Simulation summary

Compound & Case & Functional & Remark & Energy of adsorption on the initially bare film, per H$_2$O (negative when energetically favoured) [eV] \\
\hline
isolated slab with 2 metal-atom layers built from bulk ferroelectric Pca21 ZrO$_2$ in the (010) orientation & bulk P along [001], H$_2$O surface density of 2 per 27 Å² on each of the two faces & HSE06 on r2SCAN+rVV10 geometries & the same calculation in r2SCAN+rVV10 missed its lab check; the bare film is only metastable & -1.360 \\